Computed values

Q: What does DFT-PBE give for SrAgGe (10-12) (P63/mmc, No. 194)?
A: The E_surf is 0.61 J m-2.

Task: estimate the r2SCAN+rVV10 result for the (10-1) surface of ThN2H2 (P21/m).
Answer: E_surf 0.36 J m-2